Pt₂SrBaSb₆ [Amm2] was studied in PBE, where its ΔH_f equals -0.53 eV per atom. TiZrS₄ [P2₁2₁2] was studied in PBE, where its ΔH_f equals -1.31 eV per atom. Within r2SCAN+D4, Li₃NaH₄ [Pm-3m] is found to have a ΔH_f of -0.39 eV per atom. Within PBEsol, Zr₂HfN₃ [I4/mmm] is found to have a ΔH_f of -1.98 eV per atom. Within revPBE, TiO2 [Pnma] is found to have a ΔH_f of -2.97 eV per atom. In the lab, TiO2 (phase not stated) shows a formation enthalpy of -939.7 kJ/mol, or -3.246 eV/atom (298.15 K). Within SevenNet-0 (machine-learned potential), AgAuCu3Al5 [Cm] is found to have a ΔH_f of -0.22 eV per atom. orthorhombic molybdenum digermanide was studied in MACE-MPA-0 (machine-learned potential), where its ΔH_f equals -0.13 eV per atom. Ti₅NiBPbSi [Pm] was studied in LDA, where its ΔH_f equals -0.46 eV per atom. A 2D sheet of AlInSe₂Te [Cm] (1-layer) was studied in PBE+D3(BJ), where its ΔH_f equals -0.43 eV per atom. TiHfN₂ [P-6m2] was studied in PBEsol, where its ΔH_f equals -1.85 eV per atom. A sheet of InGaS2 [R3m] (1 layer) was studied in PBEsol+D3 (remark: doubtful: it includes the strain energy of another functional's geometry), where its ΔH_f equals -0.59 eV per atom. α-quartz SiO2 [P3121] was studied in PBE, where its ΔH_f equals -2.80 eV per atom. Experimentally, it has a formation enthalpy of -910.7 kJ/mol (low quartz (α), 298 K). SnSi₅ [P2/m] was studied in PBEsol, where its ΔH_f equals 0.08 eV per atom. Within rev-vdW-DF2, a 2D sheet of Pt₃Se₄Te₂ [P3m1] (1-layer) is found to have a ΔH_f of -0.31 eV per atom. Al6PAs2Sb3 [Pm] was studied in PET-OMat-S (machine-learned potential), where its ΔH_f equals -0.31 eV per atom. BiInSb₂Se₂Te₄ [Pm] was studied in PET-MAD-S 1.6+D3(BJ) (machine-learned potential), where its ΔH_f equals -0.31 eV per atom. Within optB88-vdW, HfIn₄GeSi₂O₁₄ [Cm] (remark: doubtful: it includes the strain energy of another functional's geometry) is found to have a ΔH_f of -2.34 eV per atom. Sc₆GaInN₈ [Fmm2] was studied in PET-MAD-S 1.6 (machine-learned potential), where its ΔH_f equals -1.62 eV per atom. NbTiN₂ [I4₁/amd] was studied in optB86b-vdW (remark: doubtful: it includes the strain energy of another functional's geometry), where its ΔH_f equals -1.60 eV per atom. Within PBEsol, InBiS₃ [P2₁/m] is found to have a ΔH_f of -0.49 eV per atom. SnPdAuIn [P3m1] was studied in PET-MAD-S 1.6 (machine-learned potential), where its ΔH_f equals -0.36 eV per atom. Within PBE, AlGaSc₂N₄ [P3m1] (remark: doubtful: it includes the strain energy of another functional's geometry) is found to have a ΔH_f of -1.40 eV per atom. Within PET-MAD-S 1.6 (machine-learned potential), a 2D sheet of PtSnNbSe₅S is found to have a ΔH_f of -0.56 eV per atom. Within r2SCAN+D3(BJ), SnZnAsP [Cc] is found to have a ΔH_f of -0.26 eV per atom. Cs₂ZnCl₄ (dicesium zinc tetrachloride) [P2₁/m] was studied in r2SCAN (remark: doubtful: it includes the strain energy of another functional's geometry), where its ΔH_f equals -1.96 eV per atom. In experiments on Cs2ZnCl4 (Pnma), the formation enthalpy is -1340.5 kJ/mol (298.2 K, solution calorimetry). Within LDA, GeSiO₄ [P-42₁m] (remark: doubtful: it includes the strain energy of another functional's geometry) is found to have a ΔH_f of -2.61 eV per atom. Within PBEsol, AlGa₂InP₄ [Amm2] is found to have a ΔH_f of -0.38 eV per atom. NbTaNa₂O₆ [R3] was studied in PBE, where its ΔH_f equals -2.58 eV per atom. Within SevenNet-0+D3(BJ) (machine-learned potential), a 2D sheet of 3R-tungsten disulphide [R3m] (1-layer) is found to have a ΔH_f of -0.92 eV per atom. Within PET-MAD-S 1.6 (machine-learned potential), SiGe [Cm] is found to have a ΔH_f of 0.00 eV per atom. Within PET-OMAD-S (machine-learned potential), FeB-type titanium monosilicide [Pnma] is found to have a ΔH_f of -0.86 eV per atom. In experiments on TiSi (Pnma), the formation enthalpy is -164.6 kJ/mol (298 K). Within r2SCAN, Sr2ZrSnO6 [Fm-3m] is found to have a ΔH_f of -3.02 eV per atom.